Simulation summary

When the (100) face of Pt6Ag5 (C2/m) (film 7.4 angstroms in thickness) is calculated with vdW-DF-C09 (remark: doubtful: it includes the strain energy of another functional's geometry), the surface energy is 2.33 J/m².
When the (10-10) face of Ti3Pd3Ge2Si (P-62m) (film 22.6 angstroms in thickness) is calculated with r²SCAN, the surface energy is 2.10 J/m².
When the (110) face of Ba8Pt3Pd2 (C2/m) (film 15.3 angstroms in thickness) is calculated with PBEsol, the surface energy is 0.46 J/m².
We ran LDA on the (100) face of BaAg2Zn2 (I4/mmm) (film 9.4 angstroms in thickness) (remark: doubtful: it includes the strain energy of another functional's geometry) and found that its surface energy is 0.78 J/m².
When the (10-10) face of MnHfSb2 (P-3m1) (film 6.9 angstroms in thickness) is calculated with r²SCAN (remark: doubtful: it includes the strain energy of another functional's geometry), the surface energy is 0.87 J/m².
When the (010) face of Mg2Cd2STe3 (Cm) (film 4.4 angstroms in thickness) is calculated with HSE06, the surface energy is 0.26 J/m².
When the (100) face of TaMo2Si6 (C2/m) (film 17.8 angstroms in thickness) is calculated with vdW-DF3-opt1 (remark: doubtful: it includes the strain energy of another functional's geometry), the surface energy is 2.65 J/m².
We ran PBEsol on the (100) surface of LaIr2Ga2 (P4/nmm) (6.4 Å film) and found that its surface energy is 1.55 J/m².
When the (100) surface of Mg2CdZn2Se5 (Imm2) (8.2 Å film) is calculated with r2SCAN+D3(BJ) (remark: doubtful: it includes the strain energy of another functional's geometry), the surface energy is 0.56 J/m².
When the (001) surface of FeSb2 (Pnnm) (4.7 Å film) is calculated with CHGNet 0.3.0 (machine-learned potential), the surface energy is 0.55 J/m².
When the (100) face of Ag8Ge (I4/mmm) (film 17.2 angstroms in thickness) is calculated with r2SCAN+SOC (remark: doubtful: it includes the strain energy of another functional's geometry), the surface energy is 1.03 J/m².
When the (001) face of NiBi2O6 (P4_2/mnm) (film 9.8 angstroms in thickness) is calculated with PBEsol, the surface energy is 1.04 J/m².